Calculated properties

Mg2BaO3 (Immm), at 4 GPa / r2SCAN / longest distance from Mg to its first shell of neighbours: 2.084 Å / change in volume: -3.158 %
MgCa4Te5 (Immm) / r2SCAN / longest distance from Mg to its first shell of neighbours: 3.164 Å
Mg3Hf4Zr2 (P-1), at 2 GPa / r2SCAN / longest distance from Mg to its first shell of neighbours: 3.209 Å / change in volume: -2.396 %
NbTaMg4N6 (Cm), +1.6% biaxial strain in the (100) plane / r2SCAN / longest distance from Mg to its first shell of neighbours: 2.163 Å / strain normal to the (100) plane: -1.408 %
ZnMg4O5 (Immm), at 4 GPa / r2SCAN / longest distance from Mg to its first shell of neighbours: 2.092 Å / change in volume: -2.163 %
Mg4Se3Te (Cm), +0.5% uniaxial strain along [010] / r2SCAN / longest distance from Mg to its first shell of neighbours: 2.762 Å / mean transverse strain: -0.174 %
calcium titanate-type magnesium aluminium oxide, +0.5% uniaxial strain along [001] / r2SCAN / longest distance from Mg to its first shell of neighbours: 2.200 Å / mean transverse strain: -0.104 %
MgCd2SeTe2 (Cm), at 8 GPa / r2SCAN / longest distance from Mg to its first shell of neighbours: 2.661 Å / change in volume: -12.84 %
TiHfMg2N4 (P2/m), +1.5% uniaxial strain along [001] / HSE06 / longest distance from Mg to its first shell of neighbours: 2.294 Å / mean transverse strain: -0.251 %
Mg3Hf2TiIr3Ga3 (Imm2), +2.4% biaxial strain in the (001) plane / r2SCAN / longest distance from Mg to its first shell of neighbours: 3.337 Å / strain normal to the (001) plane: -3.315 %
Zn3MgSe3Te (Amm2), +3% biaxial strain in the (001) plane / r2SCAN / longest distance from Mg to its first shell of neighbours: 2.622 Å / strain normal to the (001) plane: -3.731 %
Zn2HgCdMg2Te6 (P2), -2.4% biaxial strain in the (001) plane / HSE06 / longest distance from Mg to its first shell of neighbours: 2.796 Å / strain normal to the (001) plane: 2.249 %